SCAN+rVV10 predicts that P incorporated on the N sublattice in InZr2N MAX phase (substituted fraction x = 1/8) has a density of states within about 0.4 eV of the Fermi energy of 0.398 states/eV per atom.